{"compound": "S at a Σ = 13 (431)[-111] symmetric tilt GB in face-centred cubic Cu", "system": "substituting for Cu 2.2 Å from the boundary plane, one solute atom per 0.98 nm²", "method": "r2SCAN", "remark": "this method missed its lab check", "dopant or impurity segregation energy, bulk Cu substitutional site as zero (negative if trapped) [eV]": -0.73}